perovskite SrTiO3 with 1 Ga for Ti and 1 F for O in 4 formula units, lowest arrangement found, stress-free, space group Pm, pseudocubic axes a ≤ b ≤ c, single domain at 0 K and fixed strain; r2SCAN+rVV10 with its own Born charges and ε∞ (remark: this method missed its lab check; the cell is polar, so this may be a frozen ferroelectric's response; omits the quantum motion that keeps real SrTiO3 non-polar); total (electronic + ionic) dielectric constant along a: 77.6; static dielectric constant along b: 68.1; c-axis static κ: 71.4
RP-type layered perovskite Sr$_3$Hf$_2$O$_7$, stress-free, space group Cmc21, the ideal Ruddlesden-Popper cell's axes a ≤ b, single domain at 0 K and fixed strain; LDA (remark: not checked against measurements); total (electronic + ionic) dielectric constant along a: 26.3; static dielectric constant along b: 26.3; c-axis static κ: 17.0
anatase TiO2 with 1 Si for Ti in 8 formula units, (001) film at 0% biaxial strain, space group P-42m, the ideal anatase cell's axes a ≤ b, single domain at 0 K and fixed strain; r2SCAN+rVV10 with its own Born charges and ε∞ (remark: this method missed its lab check); total (electronic + ionic) dielectric constant along a: 41.1; static dielectric constant along b: 41.1; c-axis static κ: 22.8
anatase TiO$_2$:Sc,H (1 Sc replacing Ti, 1 interstitial H, 8-formula-unit cell), lowest-energy configuration found, relaxed at zero stress, space group Cm, ideal anatase axes a ≤ b, single domain, clamped, 0 K; r2SCAN+rVV10 with its own Born charges and ε∞ (remark: this method missed its lab check); total (electronic + ionic) dielectric constant along a: 51.4; static dielectric constant along b: 49.5; c-axis static κ: 22.9
perovskite phase of SmScO$_3$, Pnma, relaxed to zero stress, pseudocubic a ≤ b ≤ c, monodomain, T = 0 K, strain held fixed; r2SCAN+rVV10 with PBEsol's Born charges and ε∞; total (electronic + ionic) dielectric constant along a: 24.8; static dielectric constant along b: 23.6; c-axis static κ: 23.6
RP-type layered perovskite Sr$_4$Ti$_3$O$_{10}$, stress-free, space group Cmce, the ideal Ruddlesden-Popper cell's axes a ≤ b, single domain at 0 K and fixed strain; r2SCAN+rVV10 with PBEsol's Born charges and ε∞ (remark: this method missed its lab check; functionals disagree over twofold along one direction; the soft mode is very sensitive to the pseudopotentials; its symmetry isn't settled); total (electronic + ionic) dielectric constant along a: 259; static dielectric constant along b: 259; c-axis static κ: 37.8
Ruddlesden-Popper Ba2HfO4, stress-free, space group I4/mmm, the ideal Ruddlesden-Popper cell's axes a ≤ b, single domain at 0 K and fixed strain; r2SCAN+rVV10 with PBEsol's Born charges and ε∞; total (electronic + ionic) dielectric constant along a: 31.6; static dielectric constant along b: 31.6; c-axis static κ: 18.1
anatase TiO$_2$ supercell of 8 formula units with 2 Al substituting for Ti and 2 Cl for O, lowest-energy configuration found, relaxed to zero stress, space group P-1, parent anatase axes with a ≤ b, single domain at 0 K and constant strain; r2SCAN+rVV10 with its own Born charges and ε∞ (remark: this method missed its lab check); total (electronic + ionic) dielectric constant along a: 19.8; static dielectric constant along b: 22.2; c-axis static κ: 9.61